Relaxed structures from a DFT study of the aqueous cleavage of the Si-O bond of Si(OH)3-OH by water (helped by H2PO4⁻); 3 further explicit waters

They can include metastable forms and fragments. Learned potentials proposed many of the starting structures.

The reactants' complex (14 H, 12 O, 1 P and 1 Si atoms, charge -1, singlet), relaxed in B3LYP-D4 in a continuum of water:
28
pbc="F F F"
O 0.279 -1.715 -2.753
Si 0.135 -0.101 -2.898
O 0.814 0.213 -4.357
O 0.908 0.662 -1.661
O -1.395 0.464 -2.932
O -0.292 -2.676 -0.336
O -1.134 -0.54 1.036
P -1.713 0.785 0.58
O -0.517 1.8 0.255
O -2.418 1.514 1.805
O -2.674 0.716 -0.573
O 2.586 -0.485 0.032
O 1.123 -0.235 2.395
O -0.615 1.542 3.787
H 0.08 -2.114 -1.858
H 0.744 1.111 -4.711
H 1.58 0.176 -1.098
H -1.903 0.552 -2.079
H 0.523 -2.939 0.119
H -0.618 -1.88 0.164
H 0.068 1.457 -0.479
H -1.809 1.567 2.601
H 2.125 -0.415 0.904
H 2.688 -1.437 -0.121
H 0.27 -0.433 1.913
H 1.284 -1.003 2.964
H -0.223 2.422 3.903
H 0.104 0.992 3.399

The products' complex (14 H, 12 O, 1 P and 1 Si atoms, charge -1, singlet), relaxed in B3LYP-D4 in a continuum of water:
28
pbc="F F F"
O 3.292 -1.622 -0.159
Si 1.767 -1.036 -0.185
O 0.835 -2.362 -0.334
O 1.561 -0.014 -1.462
O -1.787 -1.717 -0.558
O -0.11 -1.433 3.12
O -0.24 4.264 0.199
P -0.098 2.832 -0.187
O 1.315 2.656 -0.935
O -1.206 2.518 -1.301
O -0.186 1.785 0.907
O 1.484 -0.2 1.194
O -2.034 -0.114 1.552
O -0.962 0.07 -2.383
H 4.011 -1.036 0.12
H -0.145 -2.23 -0.408
H 0.681 -0.036 -1.926
H -1.479 -0.591 2.209
H 0.065 -1.04 3.989
H 0.565 -1.038 2.522
H -2.509 -2.36 -0.618
H -1.157 1.604 -1.699
H -1.457 0.642 1.277
H 0.878 0.601 1.106
H -1.234 -0.077 -3.302
H -1.97 -1.147 0.247
H 1.522 1.71 -1.149
H -1.404 -0.629 -1.834

An intermediate (14 H, 12 O, 1 P and 1 Si atoms, charge -1, singlet), relaxed in B3LYP-D4 in a continuum of water:
28
pbc="F F F"
O -0.479 -0.466 1.087
Si 1.116 0.068 1.264
O 0.537 1.725 1.468
O 2.034 0.561 -0.081
O 1.828 -0.011 2.785
O -1.154 2.624 -0.408
O -0.705 -1.325 -2.686
P -0.412 -2.556 -1.744
O -0.786 -3.812 -2.438
O -1.245 -2.373 -0.418
O 1.102 -2.483 -1.344
O 1.677 -1.609 0.929
O 0.274 0.999 -2.152
O -2.761 1.096 1.192
H -1.224 0.172 1.192
H 1.253 2.372 1.541
H 2.633 -0.124 -0.414
H 1.651 0.766 3.333
H -0.48 2.388 0.293
H -1.141 3.59 -0.481
H -0.327 -0.411 -2.42
H -0.943 -1.608 0.199
H 1.342 -2.139 -0.374
H 1.412 -2.254 1.6
H -0.346 1.613 -1.695
H 0.985 0.866 -1.48
H -2.41 1.744 0.538
H -3.431 0.587 0.713

An intermediate (14 H, 12 O, 1 P and 1 Si atoms, charge -1, singlet), relaxed in B3LYP-D4 in a continuum of water:
28
pbc="F F F"
O 2.909 2.294 0.129
Si 1.85 1.011 0.566
O 0.418 1.892 0.441
O 2.513 0.833 2.088
O 0.737 -0.495 0.978
O -1.88 1.171 -0.856
O -1.237 -0.551 -2.731
P -0.415 -1.827 -2.233
O -0.795 -2.995 -3.081
O -0.579 -1.95 -0.725
O 1.123 -1.493 -2.532
O 2.329 0.08 -0.752
O -2.73 -1.065 0.609
O -1.245 -0.189 2.707
H 3.12 2.909 0.845
H 0.576 2.819 0.209
H 2.172 0.104 2.625
H 0.034 -0.332 1.676
H -2.343 0.531 -0.274
H -1.06 1.417 -0.362
H -1.434 0.138 -2.017
H 0.273 -1.024 0.249
H 1.547 -0.895 -1.853
H 3.035 0.507 -1.261
H -2.019 -1.52 0.083
H -3.522 -1.62 0.55
H -1.927 -0.498 2.061
H -1.449 0.746 2.862
